[HISS] N on O's site in amorphous InGaZnO4 of low density (5.24 g/cm³), at an O site originally bonded to Ga at 1.82 Å, Zn at 1.90 Å, In at 2.11 Å, Fermi level at the conduction band minimum, against ½N2 and ½O2 (remark: a learned potential made the glass; not checked against measurements, and a related check on crystals missed; a single hole may be bound too weakly; one site in one model): formation energy (charge 0) = 4.73 eV